[DFT (LDA)] In2GeSiO7 (#8) (remark: doubtful: it includes the strain energy of another functional's geometry): formation energy = -2.20 eV/atom
[DFT-r2SCAN] ZrC (P63/mmc): formation energy = -0.87 eV/atom [experiment: ZrC (Fm-3m): formation enthalpy = -48.5 kcal/mol, or -1.05 eV/atom (298 K)]